Simulation summary

Crystal  Symmetry  Case  Method  Remark  Result
the reaction Mo(HBr)(NH)Br* → Mo(NH)Br* + HBr* on Mo/N-terminated β-Mo2N(001)  -  -  harmonic transition-state theory on RPBE//rev-vdW-DF2  -  log10 of the backward rate constant in s⁻¹ (300 °C, per site at unit coverages) 5.0
RuCp2 adsorbed on β-Si3N4(0001) with 6.0 Si-H and 6.0 NH per nm²  -  adsorbed without dissociation, 0.67/nm²  HSE06-D3//r2SCAN+rVV10  not checked against measurements  adsorption energy (negative if bound) -0.74 eV
decomposition of adsorbed CH3C to adsorbed CH3 and adsorbed atomic carbon on the Ir(100) surface  -  -  harmonic transition-state theory on RPBE//rev-vdW-DF2  -  log10 of the forward rate constant in s⁻¹ (200 °C) -2.9; log10 of the forward rate constant in s⁻¹ (300 °C) -0.2; log10 of the forward rate constant in s⁻¹ (400 °C) 1.8; log10 of the backward rate constant in s⁻¹ (300 °C, per site at unit coverages) 4.2
1L-ZrS2 on polar 1L-CuBiP2S6  -  √3×√3 ZrS2 on the Cu side of the 1×1 polar layer, rotated 30°, polar layer strained to match and polarized toward the interface  rev-vdW-DF2  not checked against measurements  valence band offset (ZrS2's edge minus the polar layer's) -0.459 eV; valence band edge of ZrS2 relative to the vacuum below the polar layer -6.869 eV; conduction band edge of ZrS2 relative to the vacuum below the polar layer -5.752 eV
TiN (titanium nitride)  Fm-3m  vacancy-assisted hafnium migration, occupying the Ti lattice site, associated with a missing Ti atom  DFT-r2SCAN  not checked against measurements  solute-vacancy binding energy (positive if they attract) 0.16 eV
bare (0001)-oriented cobalt surface  -  C atom (bonded to 2 N, and to Co of the surface) of intact adsorbed 1,3-dimethylimidazol-2-ylidene, coverage = 1.19/nm2  RPBE ΔSCF on r2SCAN+rVV10 geometries  not checked against measurements  core-level C 1s binding-energy shift (relative to C bonded to 2 N in gaseous IMe, after adding the adsorbate-free surface's work function) 0.39 eV
CuAu-type In0.5Ga0.5As  -  Ag_Ga, alloy with ordered site occupancies, energetically preferred defect structure taken separately for each charge  DFT-r2SCAN  the spin is unsure; not checked against measurements  lowest principal value of the elastic dipole (positive if it expands the crystal) (charge 0) -3.7 eV; middle principal value of the elastic dipole (positive if it expands the crystal) (charge 0) 4.5 eV; highest principal value of the elastic dipole (positive if it expands the crystal) (charge 0) 4.5 eV
H/Si(001)-(2×1), H-covered everywhere but the reaction site  -  reaction PCl3(g) → PCl2* + Cl* (dissociative adsorption) at neighbouring atoms of two dimers in one row (bare Si and bare Si), surface cell area 2.36 nm²  transition-state theory on r2SCAN+rVV10  this method missed its lab check on barriers  log10 of the rate constant of crossing the barrier in s⁻¹ (from the adsorbed state, 400 °C) 11.7; log10 of the rate constant of crossing the barrier in s⁻¹ (from the adsorbed state, 600 °C) 11.9; log10 of the rate constant of crossing the barrier in s⁻¹ (from the adsorbed state, 800 °C) 12.0; log10 of the rate constant of crossing the barrier in s⁻¹ (from the adsorbed state, 1000 °C) 12.1
monoclinic hafnium oxide  -  Zr_Hf-Al_Hf, charge 0, spin 1/2, about C1 symmetry, nucleus: Hf with 7 O at 2.02 to 2.29 Å, 2.29 Å from the atom with the most spin  DFT-HSE06  a lower, rearranged state exists  net spin on the atom (in its Voronoi cell) -0.010 electrons; net p spin on the atom (in its PAW sphere) -0.001 electrons; net d spin on the atom (in its PAW sphere) -0.009 electrons
TaN (tantalum nitride)  P-62m  vacancy-assisted vanadium migration, Ta-substitutional, in a pair with V_Ta, rich limits at Δμi = 0 or zero vacancy formation energy, whichever is reached first, without other compounds  PBEsol on r2SCAN geometries  the same calculation in r2SCAN missed its lab check; may not be converged with the cell's size; diffusion in real samples may be far faster  activation energy of diffusion with equilibrium vacancies (Ta-rich) 6.99 eV; activation energy of diffusion with equilibrium vacancies (N-rich) 4.30 eV
α-cristobalite SiO2(101) with 4.9 single silanols per nm²  -  band of the Hf-Cl stretch of Cl bonded to Hf (mixed with the bend of OH bonded to C and Hf; one mode per cell) at the reacting site after the step O-HfCl3* + glycol → O-HfCl2(OCH2CH2OH)* + HCl (earlier: HfCl4 binds at O-H and loses Cl as HCl), 1.6 nm² cell  rev-vdW-DF2  such values missed their lab check in r2SCAN+rVV10; the product may have lower forms; less sure, as it couples to atoms that were held  harmonic wavenumber 348 cm-1
unsupported (101) nanosheet comprising 5 cationic layers of t-Hf0.5Zr0.5O2 (P42/nmc)  -  Miller indices referred to a 3.6 × 3.6 × 5.2 Å cell, alternating Hf and Zr planes, 4 HF adsorbed per 45 Å² cell on each surface  one-shot HSE06 on r2SCAN+rVV10 orbitals and geometries  not checked against measurements; the bare film is only metastable; it may have no barrier to the lower form; sensitive to the arrangement of H; only metastable  change in ionisation energy from the bare film (from the bulk band edge, mean of both faces) -0.73 eV
gallium zinc oxide (amorphous, 1 Ga per 5 Zn)  -  O atom (bonded to 4 Zn at 1.87 to 2.13 Å), pristine, quenched model 5  HSE06 on r2SCAN geometries  such values missed their lab check; a learned potential made the glass  quadrupole coupling C_Q of ¹⁷O -1.93 MHz
interstitial Ti in amorphous Ru50Zr50  -  atom relaxed after insertion at the largest voids, unweighted mean over sites  RPBE on r2SCAN geometries  not checked against measurements; a learned potential made the glass; some hops end in hardly any well  solution energy at the easiest hop's saddle (against bulk Ti) 1.02 eV
a-In–Ga–Zn–O with cation ratio In:Ga:Zn = 1:1:4  -  O atom (bonded to 1 Ga and 2 Zn at 1.81 to 1.91 Å), pristine, quenched model 6  HSE06 on r2SCAN geometries  such values missed their lab check; a learned potential made the glass  quadrupole coupling C_Q of ¹⁷O 5.01 MHz
indium gallium oxide (amorphous, 1 In per 5 Ga)  -  O atom (bonded to 4 Ga at 1.86 to 2.30 Å), pristine, quenched model 4  HSE06 on r2SCAN geometries  such values missed their lab check; a learned potential made the glass  quadrupole coupling C_Q of ¹⁷O -3.26 MHz
O vacancy in the near-interface region of SiO2 on strained Si0.5Ge0.5(001) (matched to Si)  -  2.0 Å into the amorphous SiO2 from interface 1, total charge +1, reaction: among the atoms of Si-H-Si, a step that breaks Si-H and forms Si-Si and O-H  HISS + transition-state theory with a kT/h prefactor  one path at one site in one model; a more direct path may be much lower; not checked against measurements  log10 of the zero-point-corrected forward rate per second (at 125 °C) -24.2; log10 of the zero-point-corrected forward rate per second (at 400 °C) -8.8
C on O's site near the interface of amorphous Al2O3 on bixbyite In2O3(001)  -  2.5 Å into the bixbyite In2O3 from interface 1  DFT-HSE06  one site in one model; the defect moves or rebonds away from this site; includes a wider rearrangement of the stack; an unsure charge correction; this method missed its lab check  transition level above valence band of bixbyite In2O3 (+6/+2) 2.26 eV
zinc blende indium phosphide  -  V_P-N_P, most stable configuration of each charge state  DFT-r2SCAN  -  lowest principal value of the elastic dipole (positive if it expands the crystal) (charge +3, Fermi level at the valence band top) -0.3 eV; middle principal value of the elastic dipole (positive if it expands the crystal) (charge +3, Fermi level at the valence band top) 0.4 eV; highest principal value of the elastic dipole (positive if it expands the crystal) (charge +3, Fermi level at the valence band top) 4.2 eV
4H-silicon carbide  -  H_i-O_C, k-type C site, M = 0 μB (q = +1), M = 1 μB (q = 0), metastable structure at q = +1  DD-r2SCAN  -  transition level above valence band (+1/0) 3.00 eV; transition level below conduction band (+1/0) 0.51 eV
zinc blende gallium arsenide  F-43m  H_i-Se_As, total spin moment of 0 μB in the +2 charge state and 1 μB in the +1 charge state, with a metastable structure in the +1 charge state  DD-r2SCAN + one-dimensional multiphonon theory with HSE06 coupling  one charge is never the lowest (negative U); the pair isn't bound at some charges; such values missed their lab check badly, and real capture can be far faster  direct multiphonon capture cross-section at 300 K (hole capture at charge +1) 1.7e-19 cm²
ZrSiO4 (zirconium silicate)  I41/amd  W_Zr  DFT-HSE06  -  emission width at 300 K (electron capture at charge +2) 0.74 eV
CoSi2 (cobalt disilicide)  Fm-3m  vacancy-assisted yttrium migration, occupying the Co lattice site, associated with a missing Co atom  PBEsol on r2SCAN geometries  not checked against measurements; activation energies built on it missed their lab check  migration barrier (in all three dimensions) 2.76 eV; top of the highest hop in which the guest moves (above the lowest guest-vacancy pair) 2.81 eV
gaseous Ni(C2H5)Cl  -  -  r2SCAN-D4//ωB97X-D3(BJ)  -  energy of the triplet relative to the singlet 29.1 kJ/mol
hydroxylated monoclinic ZrO2(-111), with 2.3 terminal OH, 2.3 bridging OH and 2.3 H2O per nm²  -  recoil ejection of H2O from the surface, 1.33 nm² cell, 0 K, initial velocity along the outward normal given to the whole H2O unit, which is anchored by 1 O-Zr bond and whose O sits 0.23 Å below the top atom  HSE06 on r2SCAN geometries  not checked against measurements  frozen-atom removal energy (to take neutral H2O far away with every atom frozen) 1.42 eV
hydroxylated α-Al2O3(0001), with 15.3 bridging OH per nm²  -  C atom (bonded to O and 2 C; one of 6 alike) of intact adsorbed In(acac)3, coverage 0.73 per nm²  r2SCAN on r2SCAN+rVV10 geometries  less sure, as electrons probably drifted into a level that the hole pulls down  Bader charge of C (with the core hole, counting its charge) -0.35 e; adsorbate's gain of Bader electrons with the core hole (which overstates the charge transfer) 0.13
HfC (hafnium carbide)  Fm-3m  [100] tensile deformation with full transverse and shear relaxation  DFT-r2SCAN  past the first instability in r2SCAN  transverse strain (perpendicular to the load and to [010], at 25% tensile strain) -2.6 %
aqueous species Zn(C3H4N2)2(OH)(H2O)⁺  -  tetrahedral, singlet, ligand bound by 2 ring N, protonated at ring N ×2; ligand, in any protonation state: imidazole  ωB97M-V/SMD//B3LYP-D4 with 12 explicit outer waters  -  total intrinsic atomic orbital charge on the outer waters 0.08 e
the reaction SiH3CH3* → CH3* + SiH3* on Si-terminated tetragonal MoSi2(112) precovered with 6.5 Br per nm²  -  1.24 nm² cell  harmonic transition-state theory on rev-vdW-DF2  this method missed its lab check on clean surfaces' barriers; the surface itself rearranges; the layer has a lower arrangement that the search missed; the layer rearranges into a higher form than its reference, and a lower one may exist  log10 of the forward rate constant in s⁻¹ (200 °C) -14.3; log10 of the forward rate constant in s⁻¹ (300 °C) -10.0; log10 of the forward rate constant in s⁻¹ (400 °C) -6.9
gallium zinc oxide (amorphous, 2 Ga per 1 Zn)  -  O atom (bonded to 2 Ga and 1 Zn; 2.69 Å from the defect) at interstitial H (charge -1; as a hydroxyl; nearest metals Ga at 2.5 Å, Zn at 2.5 Å, Zn at 2.5 Å, Ga at 3.0 Å and Ga at 3.0 Å)  DFT-r2SCAN  not checked against measurements; a learned potential made the glass; metals trap two of the electrons; includes a lasting rearrangement of the glass; without the cell's charged background, about 0.2 eV higher per unit of positive charge; with the core hole its sign may differ  initial-state O 1s binding-energy shift (relative to its element's mean in the defect-free film) 0.08 eV; initial-state O 1s binding-energy shift (relative to the same atom without the defect) -0.03 eV
gaseous CuCp(py)  -  name: (cyclopentadienyl)(pyridine)copper  G0W0@ωB97X-D3(BJ)//ωB97X-D3(BJ)  not checked against measurements  binding energy of occupied level 7 (counted from the highest, with levels of like energy grouped) 11.4 eV; binding energy of occupied level 8 (counted from the highest, with levels of like energy grouped) 11.9 eV; binding energy of occupied level 9 (counted from the highest, with levels of like energy grouped) 11.9 eV; binding energy of occupied level 10 (counted from the highest, with levels of like energy grouped) 12.5 eV; binding energy of occupied level 11 (counted from the highest, with levels of like energy grouped) 12.6 eV; binding energy of occupied level 12 (counted from the highest, with levels of like energy grouped) 13.8 eV
C (carbon)  Fd-3m  S_C-Al_C, most stable configuration of each charge state  DFT-HSE06  -  change in formation energy at a hydrostatic volume change of -1.5% (charge 0) 796 meV; change in formation energy at a hydrostatic volume change of +1.5% (charge 0) -782 meV; change in formation energy at -2% biaxial strain in the (001) plane in the most favourable orientation (charge 0) 1703 meV; change in formation energy at +2% biaxial strain in the (001) plane in the most favourable orientation (charge 0) -2129 meV; change in formation energy at -1% strain under uniaxial stress along [110] in the most favourable orientation (charge 0) 350 meV; change in formation energy at +1% strain under uniaxial stress along [110] in the most favourable orientation (charge 0) -712 meV